DFT results

With r2SCAN+rVV10, we obtain for Ho2Se3 (space group Fddd) a 5d orbital population per Ho atom (occupied states) of 1.8, a 4p orbital population per Se atom (occupied states) of 4.6 and an occupied Se 4p band center relative to the valence band maximum of -1.90 eV.
With r2SCAN+rVV10, we obtain for C$_{13}$H$_{11}$N$_3$O$_7$ (space group P2$_1$) a 2p orbital population per N atom (occupied states) of 2.5 and an occupied N 2p band center relative to the valence band maximum of -7.87 eV.
Calculations on CeNiAl (space group P-62m) with r2SCAN yield a 5d orbital population per Ce atom (occupied states) of 2.7, a barycentre of the filled part of the Ce 5d band referenced to the Fermi energy of -2.37 eV, a 4f orbital population per Ce atom (occupied states) of 1.0, a barycentre of the filled part of the Ce 4f band referenced to the Fermi energy of -0.85 eV, a 3d orbital population per Ni atom (occupied states) of 8.8 and a barycentre of the filled part of the Ni 3d band referenced to the Fermi energy of -2.26 eV.
Calculations on Y$_5$Ag$_4$Al (space group P4/mmm) with r2SCAN yield a 4d orbital population per Y atom (occupied states) of 2.1, a barycentre of the filled part of the Y 4d band referenced to the Fermi energy of -1.93 eV, a 4d orbital population per Ag atom (occupied states) of 9.7, a barycentre of the filled part of the Ag 4d band referenced to the Fermi energy of -5.24 eV, a 3p orbital population per Al atom (occupied states) of 2.3 and a barycentre of the filled part of the Al 3p band referenced to the Fermi energy of -2.02 eV.
With r2SCAN, we obtain for Gd$_2$OSeF$_2$ (space group P6$_3$/m) a 4p orbital population per Se atom (occupied states) of 4.7, an occupied Se 4p band center relative to the valence band maximum of -1.20 eV, a 2p orbital population per F atom (occupied states) of 5.5 and an occupied F 2p band center relative to the valence band maximum of -5.48 eV.
With r2SCAN, we obtain for AgCuIn$_2$S$_4$ (space group I-42m) a 5p orbital population per In atom (occupied states) of 1.5, a 3p orbital population per S atom (occupied states) of 4.8 and an occupied S 3p band center relative to the valence band maximum of -3.70 eV.
With r2SCAN+rVV10, we obtain for K2Ac2US6 (space group C2/m, No. 12) a 3p orbital population per K atom (occupied states) of 6.0, an occupied K 3p band center relative to the valence band maximum of -13.94 eV, a 6d orbital population per Ac atom (occupied states) of 1.7, a 5f orbital population per Ac atom (occupied states) of 0.4, an occupied Ac 5f band center relative to the valence band maximum of -2.96 eV and a 6d orbital population per U atom (occupied states) of 2.3.
With r2SCAN+rVV10, we obtain for NaPb$_2$LaS$_4$ (space group I4/mmm) a 6s orbital population per Pb atom (occupied states) of 1.9, an occupied Pb 6s band center relative to the valence band maximum of -7.12 eV, a 6p orbital population per Pb atom (occupied states) of 1.5, a 5d orbital population per La atom (occupied states) of 1.7, a 4f orbital population per La atom (occupied states) of 0.2 and an occupied La 4f band center relative to the valence band maximum of -2.00 eV.
With r2SCAN+rVV10, we obtain for Rb$_2$SrZn$_2$Se$_4$ (space group C2/m) a 4p orbital population per Rb atom (occupied states) of 6.0, an occupied Rb 4p band center relative to the valence band maximum of -10.78 eV, a 3d orbital population per Zn atom (occupied states) of 10, an occupied Zn 3d band center relative to the valence band maximum of -6.51 eV, a 4p orbital population per Se atom (occupied states) of 5.3 and an occupied Se 4p band center relative to the valence band maximum of -1.74 eV.
Calculations on CrSn(SO$_4$)$_2$ (space group C2/m) with r2SCAN+U yield a 3d orbital population per Cr atom (occupied states) of 4.3, an occupied Cr 3d band center relative to the valence band maximum of -1.88 eV, a 5s orbital population per Sn atom (occupied states) of 1.9, an occupied Sn 5s band center relative to the valence band maximum of -5.85 eV, a 5p orbital population per Sn atom (occupied states) of 0.7 and an occupied Sn 5p band center relative to the valence band maximum of -6.67 eV.
Calculations on Sc$_2$Zn$_4$Al$_3$ (space group Cmce) with r2SCAN yield a 3d orbital population per Sc atom (occupied states) of 2.0, a barycentre of the filled part of the Sc 3d band referenced to the Fermi energy of -1.56 eV, a 3d orbital population per Zn atom (occupied states) of 9.9, a barycentre of the filled part of the Zn 3d band referenced to the Fermi energy of -7.79 eV, a 3p orbital population per Al atom (occupied states) of 3.0 and a barycentre of the filled part of the Al 3p band referenced to the Fermi energy of -3.43 eV.
Calculations on RbAuF$_6$ (space group R-3) with r2SCAN yield a 4p orbital population per Rb atom (occupied states) of 6.0, an occupied Rb 4p band center relative to the valence band maximum of -6.50 eV, a 5d orbital population per Au atom (occupied states) of 7.9, an occupied Au 5d band center relative to the valence band maximum of -4.94 eV, a 2p orbital population per F atom (occupied states) of 5.5 and an occupied F 2p band center relative to the valence band maximum of -1.97 eV.